Simulation summary

Crystal & Space group & Theory & Result \\
\hline
Sr₂CaZn₂P₄ & C2/m & PBEsol & bulk modulus K 61 GPa \\
TaTi₂MoCo₂ & Fmm2 & r2SCAN+rVV10 & formation energy from the elements -0.15 eV atom⁻¹ \\
NbRh2Zn & I4/mmm & WC & formation energy from the elements -0.53 eV atom⁻¹ \\
Sc₆CoO₁₂ & R3̄ & OFR2 & magnetic moment 0.16 Bohr magnetons per atom \\